The (010) surface plane of Pb₄SnS₃Se₂ in Cm (4.2 Å film) was studied in r2SCAN, where its surface energy equals 0.2 J/m². K₃OBr in P4/mbm was studied in r2SCAN, where its calculated band gap equals 1.4 eV. A neutral As vacancy (site 5 of 8) in InGa5Al2As8 in R3m (48-atom cell) was studied in HSE06 (remark: doubtful: a hybrid seldom loses a moment, so this one has probably kept a false state from its start), where its calculated widest gap near the Fermi level equals 0.798 eV, its calculated gap between filled and empty levels equals 0.000 eV, its net spin moment of the cell equals 0.000 μB and its largest spin moment on one atom equals 0.000 μB. The point defect Te_Sb (next to 3 Al and 1 Ga) in Ga₆AlAs₅Sb₂ in P1 (1 in 6) was studied in HSE06, where its calculated widest gap near the Fermi level equals 0.488 eV and its calculated gap between filled and empty levels equals 0.000 eV.